Computed values

Fe2IrB3 (space group R32)
functional: GGA-PBEsol
formation energy from the elements: -0.3 eV atom⁻¹

C10H10Cl2N2Pd (space group C2/m)
functional: mBEEF
remark: doubtful: it includes the strain energy of another functional's geometry
formation energy from the elements: -0.2 eV atom⁻¹